1. TaTl2KSe4 in I-42m, #121: GAM mean electron effective mass 1.39 electron masses
2. Sc2TeSe in R3m, R3m order with 40% unlike pairs: r2SCAN meta-GGA lattice constant a 3.903 Å, lattice constant c 20.70 Å, density 5.407 g/cm³, mean distance to the nearest neighbour 2.765 Å
3. AlInLi2SSe3 in P1, #1: DFT (PBEsol) onset of strong absorption (10 per μm) 2.984 eV, reflectance at 589 nm 21.42 %, refractive index at 589 nm 2.723, extinction coefficient at 589 nm 0.001, refractive index at 193 nm 2.146, extinction coefficient at 193 nm 1.741
4. CSi7 in P-4m2: r2SCAN meta-GGA volume 17.4 Å³ per atom
5. SrMoS4 in I41/amd, +1.5% biaxial strain in the (001) plane: r2SCAN meta-GGA volume 29.8 Å³ per atom
6. ZrTaCa2O6 in R3, #146: DFT (PBEsol) volume 12.7 Å³ per atom
7. InLaCa2S4 in P2/m, #10, biaxial ε_∥ = -2.4%, (001) plane: r2SCAN meta-GGA lattice constant a 6.960 Å, lattice constant b 4.060 Å, lattice constant c 7.438 Å, density 3.841 g/cm³, mean distance to the nearest neighbour 2.858 Å, shortest distance from In to its first shell of neighbours 3.010 Å
8. Ga2ScYN4 in I-4m2, #119: PET-MAD-S 1.6 (machine-learned potential) formation energy -1.05 eV per atom
9. C6H8O4 in P1, at 1 GPa: rVV10 (remark: doubtful) mean electron effective mass 2.42 electron masses
10. CaBa2N2 in I4/mmm, #139: DFT (PBEsol) volume 25.0 Å³ per atom
11. MgZnSn2P4O16 in C2/m, +3% biaxial strain in the (001) plane: r2SCAN+rVV10 hole mass (harmonic mean over directions) 2.336 m_e
12. BiLi9Sb2 in Immm, #71, biaxial ε_∥ = +0.75%, (001) plane: DFT (PBEsol) (remark: doubtful) mean electron effective mass 0.36 electron masses
13. Fe14CoCd in Cmmm: r2SCAN meta-GGA volume 12.2 Å³ per atom
14. Y2CaSrO8 in Cm, #8: DFT-LDA (remark: doubtful: it includes the strain energy of another functional's geometry) formation energy -2.92 eV per atom
15. rhombohedral WS2, sheared by +4.5% between the [1-100] and [11-20] axes: HSE06+D3 theoretical band gap 1.71 eV [experiment: unstrained WS2 (3R, R3m): optical gap = 2.07 eV]
16. CaO2 in Fm-3m, #225: HSE06 hybrid DFT (remark: doubtful: a missing or small moment may come from starting with too little spin, or none) density of states within about 0.2 eV of the Fermi level 1.660 states/eV per atom, mean Fermi velocity 2.725 10⁵ m/s